With binary-encounter-Bethe (BEB) theory on Hartree-Fock orbitals with an ωB97M-V threshold, we obtain for gaseous SnMe(OMe)3 (name: trimethoxo(methyl)tin) (remark: this method missed its lab check) a σ_max (total electron-impact ionization) of 19.4 Å².